{"formula": "HfFeB4", "sg": "Cmmm, No. 65", "xc": "r²SCAN+rVV10", "density of states within about 0.4 eV of the Fermi level [states/eV per atom]": 0.307}
{"formula": "VWCo2Ge2", "sg": "Pmn21, No. 31", "xc": "DFT-PBEsol", "density of states within about 0.4 eV of the Fermi level [states/eV per atom]": 0.823, "energy of mixing from VCoGe and WCoGe in the Pnma structure [meV/atom]": -5.711}
{"formula": "TiPdCuIn", "sg": "F-43m, No. 216", "xc": "r²SCAN+SOC", "density of states within about 0.4 eV of the Fermi level [states/eV per atom]": 0.494}
{"formula": "ScRuRh2B", "sg": "P4/mmm, No. 123", "case": "neutral interstitial H (H(i)), supercell of 30 atoms", "xc": "DFT-HSE06", "density of states within about 0.4 eV of the Fermi level [states/eV per atom]": 0.356}
{"formula": "Zr8Ir5RhCo2", "sg": "Cm, No. 8", "xc": "DFT-r2SCAN", "density of states within about 0.4 eV of the Fermi level [states/eV per atom]": 0.626, "energy of mixing from Zr4Rh3Co and Zr4Ir3Co in the Pm structure [meV/atom]": -7.480}
{"formula": "ScNi4Au", "sg": "F-43m, No. 216", "case": "neutral antisite Ni on the Au sublattice (NiAu), supercell of 24 atoms", "xc": "HISS", "density of states within about 0.4 eV of the Fermi level [states/eV per atom]": 0.304, "spin polarisation near the Fermi level [%]": -16.88, "net spin moment of the cell [μB]": 8.995, "largest spin moment on one atom [μB]": 1.064}
{"formula": "LiMgPtSb", "sg": "F-43m, No. 216", "case": "neutral antisite Pt on the Sb sublattice (PtSb), supercell of 32 atoms", "xc": "vdW-DF3-opt1", "density of states within about 0.4 eV of the Fermi level [states/eV per atom]": 0.207}
{"formula": "ScCrO4", "sg": "I41/amd, No. 141", "xc": "DFT (LDA)", "density of states within about 0.4 eV of the Fermi level [states/eV per atom]": 0.401, "spin polarisation near the Fermi level [%]": 88.25, "largest spin moment on one atom [μB]": 0.932}
{"formula": "CaLa2Zn", "sg": "P4/mmm, No. 123", "case": "neutral interstitial La (La(i)), supercell of 32 atoms", "xc": "AM05", "density of states within about 0.4 eV of the Fermi level [states/eV per atom]": 1.219}
{"formula": "La2Au3Cu", "sg": "Pmm2, No. 25", "case": "Ni on the Au site (NiAu) (next to 3 Au), 1 out of 12", "xc": "DFT-PBEsol", "density of states within about 0.4 eV of the Fermi level [states/eV per atom]": 0.692}
{"formula": "SrAu10Zn2", "sg": "P-1, No. 2", "xc": "DFT-r2SCAN", "density of states within about 0.4 eV of the Fermi level [states/eV per atom]": 0.270}
{"formula": "γ-SrRh2As2", "case": "Pb on the As site (PbAs), 1 out of 10", "xc": "WC", "density of states within about 0.4 eV of the Fermi level [states/eV per atom]": 0.665}
{"formula": "Ti3In", "sg": "Pm-3m, No. 221", "case": "neutral Ti monovacancy (VTi), supercell of 32 atoms", "xc": "DFT-HSE06", "density of states within about 0.4 eV of the Fermi level [states/eV per atom]": 0.876}
{"formula": "VRuMo2O10", "sg": "P4, No. 75", "xc": "DFT-PBEsol", "density of states within about 0.4 eV of the Fermi level [states/eV per atom]": 0.230, "spin polarisation near the Fermi level [%]": 43.88, "largest spin moment on one atom [μB]": 0.436}
{"formula": "W2RuPt", "sg": "I4/mmm", "case": "neutral Pt vacancy, 32-atom cell", "xc": "DFT-PBEsol", "density of states within about 0.4 eV of the Fermi level [states/eV per atom]": 0.587}
{"formula": "RuPtNi2", "sg": "P4/mmm", "xc": "DFT-PBEsol", "density of states within about 0.4 eV of the Fermi level [states/eV per atom]": 1.293}
{"formula": "LaAg2O4", "sg": "I41/a, No. 88", "xc": "DFT-PBEsol", "density of states within about 0.4 eV of the Fermi level [states/eV per atom]": 0.480}
{"formula": "ordered PtSe1.5Te0.5", "sg": "P3m1, No. 156", "case": "neutral antisite Te on the Pt sublattice (TePt) (site 4 of 4), supercell of 36 atoms", "xc": "DFT (LDA)", "remark": "doubtful: the average over energy may be far from the value at the Fermi level itself, and can even change the other way", "density of states within about 0.4 eV of the Fermi level [states/eV per atom]": 0.346}
{"formula": "dititanium carbide", "sg": "Pnma, No. 62", "xc": "DFT-HSE06", "density of states within about 0.4 eV of the Fermi level [states/eV per atom]": 0.474}
{"formula": "orthorhombic tungsten phosphide", "case": "Br on the P site (BrP), 1 out of 16", "xc": "r²SCAN+D3(BJ)", "density of states within about 0.4 eV of the Fermi level [states/eV per atom]": 0.482}
{"formula": "TiAgAl2", "sg": "P4/mmm, No. 123", "case": "neutral Ti monovacancy (VTi), supercell of 32 atoms", "xc": "DFT-HSE06", "density of states within about 0.4 eV of the Fermi level [states/eV per atom]": 0.335}
{"formula": "Ag2Cu2Al3", "sg": "R3m", "case": "Co substituting for Cu (next to 6 Al and 6 Cu), 1 in 8", "xc": "DFT-HSE06", "density of states within about 0.4 eV of the Fermi level [states/eV per atom]": 0.268}
{"formula": "Sc3IrGa3", "sg": "C2/m, No. 12", "xc": "DFT-PBEsol", "density of states within about 0.4 eV of the Fermi level [states/eV per atom]": 0.708}
{"formula": "Ta4InC3", "sg": "P63/mmc", "case": "Ge substituting for C (site 1 of 2), 16.7% Ge", "xc": "HLE17", "density of states within about 0.4 eV of the Fermi level [states/eV per atom]": 0.442}